r2SCAN+rVV10 predicts that the etch step H2O2(g) → H2O (near the surface, with no covalent bond to it) + O (on a further C and a further H), with the surface's C-H parted (the first reaction of H2O2 near the C-C back bond of (*C)2(*CH)CH) on dimerized diamond(100)-(2×1) surface with a full monolayer of H, one per dimer atom (simulation cell with a 1.01 nm² cross-section parallel to the surface) (remark: this method missed its lab check on barriers; another bond may react more easily; its electronic state is in doubt) has an E$_{a}$ from the adsorbed state of 1.44 eV, a transition-state energy relative to the separated reactants of 1.21 eV, an E$_{b}$,rev of 4.37 eV and an overall barrier (largest rise from any state to a later one) of 1.44 eV.
RPBE//r2SCAN+rVV10 gives W(100) slab, initially bare, with F surface coverage of 20.0 atoms per square nanometre (simulation cell with a 0.80 nm² cross-section parallel to the surface) (remark: a rebuilt layer, which a real surface needn't reach; r2SCAN+rVV10 missed its lab check on level shifts; r2SCAN+rVV10's magnetism here may be an artefact) an electronic work function of 5.67 eV and a change in work function from the unmodified surface of 1.49 eV.
r2SCAN molecular dynamics gives the recoil ejection of Hf from the surface of amorphous HfO$_{2}$ (6.7 OH per nm²) after substitution of Cl for OH at 3.3 per nm² (out-of-plane outward kick to Hf, recoil energy 15.57 eV, surface bonds 5 Hf-O and 2 Hf-Cl, 3.39 Å below the highest atom, 1.19 nm² cell, T 0 K, one MD run) (remark: may be off, as the trajectory didn't conserve energy well; a learned potential made the glass) an ejection angle from the surface normal as the HfCl$_{2}$(OH)$_{2}$ clears the surface of 9 degrees, an E$_{∥}$ of HfCl$_{2}$(OH)$_{2}$ as it clears the surface of 0.03 eV, a rotation-vibration kinetic energy of the HfCl$_{2}$(OH)$_{2}$ fragment as it breaks free of the surface of 2.49 eV, a substrate kinetic energy as HfCl$_{2}$(OH)$_{2}$ escapes from the surface of 2.54 eV and a max atomic displacement (slab atoms, at the time of HfCl$_{2}$(OH)$_{2}$ escape) of 1.58 Å.
LAK on r2SCAN geometries gives an O atom (of a hydroxyl; neighbours Zn at 2.03 Å (which has 4 O), In at 2.22 Å (5 O), Ga at 2.27 Å (5 O); H at 0.975 Å; 0.98 Å from the defect) at interstitial H (charge +1; as a hydroxyl; nearest metals Zn at 2.2 Å, Zn at 2.4 Å, In at 2.6 Å, Zn at 2.6 Å and Ga at 2.9 Å) in amorphous mixed oxide of indium, gallium and zinc in the atomic proportions 1:3:2 (remark: such values missed their lab check; a learned potential made the glass) a ¹⁷O QCC (C_Q) of -6.08 MHz and an EFG tensor asymmetry of 0.28.
RPBE//rev-vdW-DF2 gives the reaction AlH3(N(CH3)3)* → AlH3* + N(CH3)3* on Al-terminated γ-TiAl(110) precovered with 3.7 N(CH3)2 per nm² (1.37 nm² of surface per periodic cell) (remark: the barrier may be far too high, as the path may not begin at the reactant's lowest pose; the layer rearranges into a higher form than its reference, and a lower one may exist; the barrier may be far too high, as the top wasn't joined to the reactant; no saddle, as the path falls straight to the products) a highest energy on the proposed pathway, relative to the vapour-phase reactant of 0.50 eV.
transition-state theory with Eckart tunneling on PW6B95-D3(BJ)//ωB97X-D3(BJ) gives the homogeneous gas-phase protolytic reaction between SiH$_{2}$Cl$_{2}$ and PH$_{3}$ producing PH$_{2}$SiHCl$_{2}$ and H$_{2}$ (remark: the same calculation in ωB97M-V missed its lab check on rates) a log10 of the high-pressure-limit rate constant (cm³ molecule⁻¹ s⁻¹) at 100 °C of -43.2, a log10 of the high-pressure-limit rate constant (cm³ molecule⁻¹ s⁻¹) at 200 °C of -37.2, a log10 of the high-pressure-limit rate constant (cm³ molecule⁻¹ s⁻¹) at 300 °C of -33.0 and a log10 of the high-pressure-limit rate constant (cm³ molecule⁻¹ s⁻¹) at 400 °C of -30.0.
HSE06 at r2SCAN's lattice gives N on O's site next to Y on Hf's site in HfZrO4 in Pc (polar orthorhombic phase, Hf and Zr in alternate (001) planes, charge +3, at a 3-fold site of O, C1 symmetry, local vibrational mode: the 2nd highest of 2, mainly a stretch of O-N) (remark: its lab check passed, but had no case like this) a mode frequency (harmonic) of 1081 cm-1.
RPBE predicts that B at the symmetric Σ9 (114)[1$\bar{1}$0] tilt GB in Ir (fcc) (0.8 solute atoms/nm²) (remark: the same calculation in r2SCAN missed its lab check; a lower structure may exist) has a segregation energy at the most stable site, relative to the most stable site in bulk Ir (negative = bound) of -1.56 eV.
r2SCAN+rVV10 gives the reaction C3H8(g) → CH(CH3)2* + H* (dissociative adsorption; CH(CH3)2 goes to the Al atom and H to the N atom) at two bonded surface atoms (bare Al and bare N) on clean AlN(10-10) (1.23 nm² cell) (remark: this method missed its lab check on barriers) an E$_{a}$ from the adsorbed state of 0.84 eV, a transition-state energy relative to the separated reactants of 0.24 eV, an energy barrier of the reverse step of 1.83 eV and an overall energy barrier (largest rise from any state to a later one) of 0.84 eV.
optB88-vdW//rev-vdW-DF2 predicts that the reaction AlH(EtCp)* → Al(EtCp)* + H* on Al-terminated Ni2Al3(10-11) (remark: the same calculation in rev-vdW-DF2 missed its lab check) has an activation energy (E$_{a}$) relative to the adsorbed reactant state of 0.06 eV.
r2SCAN predicts that a Ga atom (bonded to 4 O; 3.39 Å from the defect) at an O vacancy (charge +2; the missing O was bonded to 2 Ga and 1 Zn; nearest metals Ga at 2.0 Å, Ga at 2.3 Å, Zn at 2.5 Å, Ga at 3.1 Å and Ga at 3.4 Å) in a-GaZnO (Ga:Zn = 2:1) (remark: such values missed their lab check; a learned potential made the glass; includes a lasting rearrangement of the glass) has a ⁷¹Ga C_Q of -16.9 MHz and an EFG tensor asymmetry of 0.54.
HISS gives F on the O site neighboring a H interstitial in wurtzite OZn in P6$_{3}$mc (total magnetization (μB): 1 for q = +1, 0 for q = 0) (remark: one charge is never the lowest (negative U); the pair isn't bound at some charges; one vibration describes it poorly; from an extrapolated curve; such barriers missed their lab check, and real ones can be far lower) a classical barrier for hole capture at charge state 0 (configuration-coordinate diagram) of 0.00 eV.
r2SCAN + one-dimensional multiphonon theory with HSE06 coupling gives Al on the Ga site neighboring the Ga vacancy in GaInO$_{4}$Zn in P2/m (cation-ordered cell, M = 1 μB at charge -2, M = 0 μB at charge -3, metastable structure in charge state -3) (remark: the carrier changes its orbital on the way; from an extrapolated curve; other routes probably dominate; near or past the s-wave limit, so it only shows fast capture; such values missed their lab check badly, and real capture can be far faster) a direct multiphonon hole capture cross-section at 300 K, charge state -3 of 1.8e-14 cm².
HSE06 on r2SCAN geometries gives an In atom (bonded to 6 O; 3.72 Å from the defect) at interstitial H (charge -1; as H on metal; nearest metals In at 1.7 Å, Zn at 2.2 Å, Ga at 3.0 Å, In at 3.1 Å and In at 3.5 Å) in amorphous mixed oxide of indium, gallium and zinc in the atomic proportions 10:1:1 (remark: such values missed their lab check, which had only other elements; a learned potential made the glass; usually not the lowest form at this charge; includes a lasting rearrangement of the glass) a nuclear quadrupole interaction constant C_Q(¹¹⁵In) of 309 MHz.
r2SCAN+rVV10 predicts that a shorted capacitor of polar (Pca21) ZrO2 (111) between Ru(0001) electrodes (8 cation planes thick, hcp Ru strained to fit the film, abrupt single-domain model, polarization counted from cubic fluorite) (remark: the same calculation in HSE06 missed its lab check) has an electron injection barrier at the electrode from which the polarization points away of 1.63 eV, an n-type Schottky barrier with polarisation pointing towards the interface of 1.89 eV, a depth of the valence-band maximum below the electrode Fermi level (P away from the interface) of 2.75 eV and a φ$_{Bp}$ at the interface where P points from the film into the electrode of 2.49 eV.
harmonic transition-state theory on r2SCAN+rVV10//rev-vdW-DF2 predicts that SiHN(CH$_{2}$CH(CH$_{3}$)(O))(CH$_{3}$)$_{2}$* → dmap* + SiH* on Ni(111) (dmap: 1-dimethylamino-2-propoxide) (remark: the same calculation in rev-vdW-DF2 missed its lab check on barriers) has a lg(k$_{fwd}$/s⁻¹) at 200 °C of 10.6, a lg(k$_{fwd}$/s⁻¹) at 300 °C of 11.1, a lg(k$_{fwd}$/s⁻¹) at 400 °C of 11.4 and a log10 k$_{b}$ (s⁻¹ per site, unit coverages) at 300 °C of 6.5.